First-principles data

According to HSE06-D3(BJ)//r2SCAN+rVV10, the reaction Hf(hfac)3* + F* + Hhfac(g) → Hf(hfac)4* + HF(g) at a top Hf atom (originally bonded to already come out onto the surface, 6.3 Å from its site, and has 6 F) on fluorinated monoclinic HfO2(-111), with 18.3 F per nm² (in a rebuilt form of the surface, 1.31 nm² cell) (remark: not checked against measurements; crowded by its periodic images; the surface has many rebuilt forms, and lower ones may exist; the surface is metastable, as it has a lower form) has a ligand uptake energy (negative = exothermic) of 0.32 eV.